Simulation summary

| Formula | Symmetry | Functional | Direct absorption onset at α = 1 μm⁻¹ [eV] | Calculated E_onset − Eg [eV] | Direct absorption onset at α = 10 μm⁻¹ [eV] | Direct absorption coefficient at 589 nm [per μm] | Ideal solar cell efficiency for a 0.5 μm thick absorber with direct absorption only [%] |
|---|---|---|---|---|---|---|---|
| LaMnGeO5 | P-1, #2 | r²SCAN+U shifted to the HSE06 gap | 3.21 | 0.24 | 4.15 | 0.00 | 2.2 |
| Bi3AlSb2O11 | Pc | r²SCAN shifted to the HSE06 gap + spin-orbit coupling | 4.03 | 0.11 | 4.45 | 0.00 | 0.0 |
| C14H10N6 | P-1, #2 | r²SCAN+rVV10 shifted to the HSE06 gap | 4.19 | 0.07 | 4.44 | 0.00 | 0.0 |
| Ni3TeO6 | P2_1/c, #14 | r²SCAN+U shifted to the HSE06 gap | 4.25 | 0.77 | 4.70 | 0.00 | 0.0 |
| Cs2PaCl6 | P-3m1 | r²SCAN+rVV10 shifted to the HSE06 gap | 4.63 | 1.24 | 6.68 | 0.00 | 0.1 |
| K3CdBr5 | I4/mcm, #140 | r²SCAN+rVV10 shifted to the HSE06 gap | 4.24 | 0.28 | 4.94 | 0.00 | 0.0 |
| HgN2F2 | C2/m | r²SCAN+rVV10 shifted to the HSE06 gap | 4.52 | 0.63 | 5.90 | 0.00 | 0.0 |
| Li3AsO4 | Pmn2_1, #31 | r²SCAN shifted to the HSE06 gap | 6.78 | 0.28 | 7.12 | 0.00 | 0.0 |
| K2Ir(NH3)Cl5 | Pnma | r²SCAN shifted to the HSE06 gap | 4.02 | 0.47 | 5.84 | 0.00 | 0.1 |
| SrLuIO6 | P-31c | r²SCAN shifted to the HSE06 gap | 4.97 | 0.52 | 5.46 | 0.00 | 0.0 |
| LiTlGeF6 | P312, #149 | r²SCAN shifted to the HSE06 gap | 6.44 | 0.22 | 6.46 | 0.00 | 0.0 |
| RbBe2AlF8 | R-3m, #166 | r²SCAN shifted to the HSE06 gap | 9.24 | 0.18 | 10.94 | 0.00 | 0.0 |
| Sr(OH)F | Pmn2_1, #31 | r²SCAN shifted to the HSE06 gap | 6.50 | 0.05 | 8.31 | 0.00 | 0.0 |
| Mg2NiCl6 | C2/m, #12 | r²SCAN+U+rVV10 shifted to the HSE06 gap | 4.68 | 0.20 | 5.13 | 0.00 | 0.0 |
| Cs2TcBr5F | I4mm, #107 | r²SCAN+rVV10 shifted to the HSE06 gap | 3.11 | 0.21 | 3.16 | 0.00 | 3.3 |
| CmSeI | Pmmn, #59 | r²SCAN+rVV10 shifted to the HSE06 gap | 3.20 | 0.12 | 3.31 | 0.00 | 2.8 |